DFT results

[DFT-LDA] Zr₃Si₂, (100) thin film, thickness ≈ 11 Å, Ga substituted for the outermost Si: work function φ = 3.5 eV
[WC] rhombohedral bismuth, (112̄0) face, 13.7 Å thick: surface energy per unit area = 0.5 J/m^2 [expt.: Bi (phase not stated): mean surface energy 0.55 J/m² (523 K)]
[DFT (PBE)] Li₁₀PNCl₄ [Pm]: cell volume per atom = 16 Å3/atom
[r2SCAN+D3(BJ)] LiAg₂Cd [Fm3̄m], (110) face, 11.7 Å thick: work function φ = 4.0 eV